Computed values

HSE06 gives C on O's site next to Sr on Hf's site in HfZrO4 (space group Pc) (polar orthorhombic phase, Hf and Zr in alternate (001) planes, charge -1, spin 1/2, on the O site with 2 Hf and 1 Zr at a mean 2.11 Å, about C1 symmetry) a net spin on all the C atoms of 0.70 electrons, a net spin on all the Hf atoms of 0.04 electrons, a net spin on all the O atoms of 0.23 electrons, a net spin on all the Sr atoms of 0.01 electrons and a net spin on all the Zr atoms of 0.02 electrons.
r2SCAN gives an In atom (bonded to 5 O; to 4 O without the defect; 3.52 Å from the defect) at an O vacancy holding one H (charge -1; as H on metal; the missing O was bonded to 3 Ga; nearest metals Ga at 1.7 Å, Ga at 2.0 Å, Ga at 2.2 Å, Ga at 3.0 Å and Zn at 3.3 Å) in amorphous InGaZnO4 (cooled at 3 K/ps) (remark: not checked against measurements; a learned potential made the glass; metals trap two of the electrons, and in HSE06 such forms are almost never as stable as charge +1; without the cell's charged background, about 0.2 eV higher per unit of positive charge; with the core hole its sign may differ) an initial-state In 1s binding-energy shift (relative to its element's mean in the defect-free film) of 0.39 eV and an initial-state In 1s binding-energy shift (relative to the same atom without the defect) of -0.28 eV.
r2SCAN on r2SCAN+rVV10 geometries gives a surface Ga atom (bonded to 3 As, and to F of the adsorbate; 2.7 Å below the adsorbate-free surface's top heavy atom) beside reacted NF3 (split into F2N (on As) and F (on Ga and In)) on clean In₀.₅Ga₀.₅As(110) (adsorbed at an areal density of 0.69/nm²) (remark: the alloy is an ordered stand-in; other products may be lower) a Bader charge of Ga (ground state) of 1.02 e and a Bader charge of Ga (with the core hole, counting its charge) of 0.99 e.
ωB97M-V/SMD//B3LYP-D4 with 12 explicit outer waters gives the aqueous equilibrium [Bi(C2H3O2)(H2O)6]²⁺ + C2H3O2⁻ ⇌ [Bi(C2H3O2)2(H2O)5]⁺ + H2O (ligand, in any protonation state: acetate) (remark: this method missed its lab check; the method's mean absolute error on like measurements is 2.5 log units; a structure keeps a stray imaginary mode) a log10 of the binding constant at 25 °C of 5.1 and a standard Gibbs energy of reaction at 25 °C of -28.9 kJ/mol.
rev-vdW-DF2 predicts that an ordered monolayer of the phosphonic acid C10H6F17O3P (R-PO(OH)2 → RPO3H* + ½ H2, R = 1H,1H,2H,2H-perfluorodecyl) on bare Ti(0001) (2.69 molecules per nm², 1 per cell) (remark: not checked against measurements; r2SCAN+rVV10's magnetism here may be an artefact) has a work function of the uncoated surface of 4.56 eV.
G0W0@ωB97X-D3(BJ)//ωB97X-D3(BJ) gives gaseous MgCpBr (name: bromo(cyclopentadienyl)magnesium) (remark: not checked against measurements) a binding energy of occupied level 8 (counted from the highest, with levels of like energy grouped) of 18.5 eV, a binding energy of occupied level 9 (counted from the highest, with levels of like energy grouped) of 22.8 eV, a binding energy of occupied level 10 (counted from the highest, with levels of like energy grouped) of 23.0 eV and a binding energy of occupied level 11 (counted from the highest, with levels of like energy grouped) of 27.5 eV.
DD-RSH-CAM predicts that the point defect Ta_C in silicon carbodiimide nitride (space group Aea2) (remark: spin-orbit coupling matters here, and is left out; less sure for a partly filled d or f shell; this method missed its lab check) has a transition level above valence band (+2/+1) of 1.43 eV, a transition level below conduction band (+2/+1) of 6.03 eV, a transition level above valence band (+1/-1) of 4.21 eV and a transition level below conduction band (+1/-1) of 3.24 eV.
r2SCAN gives an In atom (bonded to 5 O; 2.59 Å from the defect) at interstitial H (charge +1; as a hydroxyl; nearest metals Ga at 2.4 Å, Ga at 2.6 Å, In at 2.6 Å, Zn at 2.8 Å and In at 3.3 Å) in In-Ga-Zn oxide (amorphous, 1:4:1 metal atomic ratio) (remark: such values missed their lab check, which had only other elements; a learned potential made the glass; includes a lasting rearrangement of the glass) a quadrupole coupling C_Q of ¹¹⁵In of 244 MHz and a field-gradient asymmetry η of 0.24.